crystal	space group	system	theory	remark	result
B1 MgO	-	(111) epitaxial film at a biaxial misfit strain of -2%, R-3m phase, pseudocubic axes chosen so that a ≤ b ≤ c	PBEsol on r2SCAN+rVV10 geometries	not checked against measurements	average magnesium Born charge along a 1.95 e; ⟨Z*bb⟩ of Mg 1.95 e; average dynamical effective charge of magnesium in the c direction 1.95 e; average oxygen Born charge along a -1.95 e; ⟨Z*bb⟩ of O -1.95 e; average dynamical effective charge of oxygen in the c direction -1.95 e
the gas-phase dissociation AlMe(OMe)2 → Al(OMe)2 + CH3	-	-	PBE0-D3(BJ)//ωB97X-D3(BJ)	not checked against measurements	bond dissociation energy (BDE) at 0 K 3.46 eV
clean Si(001)-(2×1) surface	-	band of the scissor of SiH2 bonded to C and Si (one mode per cell) at the reacting site after the step SiH3CH3(g) → SiH2CH3* + H* (at the two atoms of one dimer (bare Si and bare Si)), cell area 2.4 nm²	r2SCAN+rVV10	the product may have lower forms	ν̃_harm 934 cm⁻¹
alpha-quartz SiO2	P3221	B on Si's site next to interstitial H, net spin 1 μB at charge -1 and 0 μB at charge -2	HSE06	one charge is never the lowest (negative U); it has rearranged away from the named sites; the pair isn't bound at some charges	ΔQ (-1/-2) 4.27 amu^½ Å; ΔR_max between charge states -1 and -2 0.63 angstrom
hydroxylated (0001) surface of α-Al2O3 with a bridging OH density of 15.3 nm⁻²	-	surface O atom (bonded to 2 Al, and to Zr of the adsorbate; accepting an H bond from O; level with the adsorbate-free surface's top heavy atom) beside the adsorbed product of the step O-H* + ZrCl4 → O-ZrCl3* + HCl, areal coverage of 0.73 per square nanometer	HSE06 ΔSCF on r2SCAN+rVV10 geometries	its lab check passed, but had no case like this; the product may have lower forms	O 1s core ionization energy (relative to the vacuum level of the surface with no adsorbate, calibrated using one experimental peak) 534.07 eV; O 1s binding energy shift relative to the substrate peak -0.08 eV
reduced-density amorphous InGaZnO4 (ρ = 4.75 g cm⁻³)	-	In atom (bonded to 4 O and 1 H; to 5 O without the defect; 1.97 Å from the defect) at an O vacancy holding one H (charge +1; as H on metal; the missing O was bonded to 2 In and 1 Ga; nearest metals Ga at 1.7 Å, In at 2.0 Å, In at 2.4 Å, Ga at 3.3 Å and Zn at 3.8 Å)	HSE06 on r2SCAN geometries	such values missed their lab check, which had only other elements; a learned potential made the glass	¹¹⁵In quadrupolar coupling constant C_Q -103 MHz
RuF5* + B* → RuF4* + BF* step on the (0001) surface of Ru	-	-	RPBE//rev-vdW-DF2	further bonds break past the saddle	activation energy relative to the separately adsorbed reactants 0.68 eV
gas-phase adduct of BBr3 with N2H4 preceding protonolysis to BBr2NHNH2 and HBr	-	singlet spin state	r2SCAN-D4//ωB97X-D3(BJ)	not checked against measurements	relative enthalpy at 298 K (vs. separated reactants) -138.5 kJ/mol